DFT results

crystal  space group  theory  result  expt.
TiVO2  R-3m  DFT (PBE)  density 5.57 g/cm³; energy above competing phases 380 meV/atom; cohesive energy 6.15 eV/atom; states at Fermi level 0.37 per eV per atom  -
BaYCuS3  Cmcm  DFT (r2SCAN)  density 4.61 g/cm³; energy above competing phases -59 meV/atom; cohesive energy 5.14 eV/atom  -
CaCrP  P4/nmm  r2SCAN+rVV10  density 3.58 g/cm³; energy above competing phases 28 meV/atom; cohesive energy 4.03 eV/atom; states at Fermi level 0.13 per eV per atom  -
BaSrI4  Pm  r2SCAN+rVV10  density 4.53 g/cm³; cohesive energy 3.66 eV/atom  -
KZr2As2  I4/mmm  DFT (r2SCAN)  density 4.24 g/cm³; energy above competing phases 225 meV/atom; cohesive energy 4.44 eV/atom; states at Fermi level 0.47 per eV per atom  -
Ti2Si  Fm-3m  DFT (PBE)  density 3.87 g/cm³; energy above competing phases 365 meV/atom; cohesive energy 5.36 eV/atom; states at Fermi level 1.26 per eV per atom  -
Sc2BeSi2  P4/mbm  DFT (PBE)  density 3.17 g/cm³; energy above competing phases 96 meV/atom; cohesive energy 4.80 eV/atom; states at Fermi level 0.27 per eV per atom  -
Zn2(NH3)H(BH4)2(NH2)  Cm  DFT (PBE)  density 1.56 g/cm³; energy above competing phases 94 meV/atom; cohesive energy 3.01 eV/atom  -
HSCl  P-4  r2SCAN+D4  density 2.01 g/cm³; energy above competing phases 201 meV/atom  -
USc2Zr2Pt5  Cmcm  DFT (r2SCAN)  density 12.54 g/cm³; energy above competing phases 27 meV/atom; cohesive energy 6.48 eV/atom; states at Fermi level 0.71 per eV per atom  -
MoP3S2  R-3m  r2SCAN+rVV10  density 3.50 g/cm³; energy above competing phases 33 meV/atom; cohesive energy 4.26 eV/atom  -
RaCa5Bi4  P-3m1  r2SCAN+rVV10  density 5.48 g/cm³; energy above competing phases 15 meV/atom; cohesive energy 3.35 eV/atom  -
Li2Cu3MgO6  P-1  DFT (r2SCAN)  density 4.74 g/cm³; energy above competing phases 29 meV/atom; cohesive energy 4.25 eV/atom  -
potassium trithiostannate (K2SnS3)  Pnma  DFT (r2SCAN)  density 2.82 g/cm³; energy above competing phases 31 meV/atom; cohesive energy 3.37 eV/atom  -
Lu2Au2Sn  P42/mnm  DFT (r2SCAN)  density 13.01 g/cm³; energy above competing phases 38 meV/atom; cohesive energy 4.62 eV/atom; states at Fermi level 0.26 per eV per atom  -
FeIrGe  F-43m  DFT (PBE)  density 10.82 g/cm³; energy above competing phases 103 meV/atom; cohesive energy 5.44 eV/atom; states at Fermi level 0.27 per eV per atom  -
Ba4Bi3  I-43d  DFT (r2SCAN)  density 6.42 g/cm³; cohesive energy 3.30 eV/atom; states at Fermi level 1.06 per eV per atom  -
CuMo2O7  P-1  DFT (r2SCAN)  density 5.01 g/cm³; energy above competing phases 56 meV/atom; cohesive energy 5.27 eV/atom  -
gadolinium disilicide (GdSi2)  P6/mmm  DFT (PBE)  density 6.08 g/cm³; energy above competing phases 18 meV/atom; cohesive energy 4.86 eV/atom; states at Fermi level 0.44 per eV per atom  GdSi2 (phase not stated): density 6.4 g/cm³
SrIr2P2  P3221  DFT (r2SCAN)  density 9.54 g/cm³; energy above competing phases -100 meV/atom; cohesive energy 5.60 eV/atom  -
K2Tl3Mo2I11  C2/m  r2SCAN+rVV10  density 5.00 g/cm³; energy above competing phases 73 meV/atom; cohesive energy 2.76 eV/atom  -
RuIr2B2  R3m  DFT (r2SCAN)  density 15.08 g/cm³; cohesive energy 6.81 eV/atom; states at Fermi level 0.56 per eV per atom  -
K2EuTa2O7  I4/mmm  DFT (r2SCAN)  density 6.80 g/cm³; cohesive energy 6.30 eV/atom; states at Fermi level 0.24 per eV per atom  -
AuBe2N  P-3m1  DFT (r2SCAN)  density 9.06 g/cm³; cohesive energy 4.62 eV/atom; states at Fermi level 0.12 per eV per atom  -